Computed values

Task: estimate the DD-PBE0 on HSE06 geometries result for substitutional niobium (Nb_Si) in diamond cubic Si in Fd-3m, No. 227 (charge 0, spin 1/2, about D2d symmetry, nucleus: Si with 3 Si at 2.34 to 2.35 Å and 1 Nb at 2.51 Å, 2.51 Å from the atom with the most spin, mean of 4 alike).
Answer: net spin on the atom (in its Voronoi cell) 0.019 electrons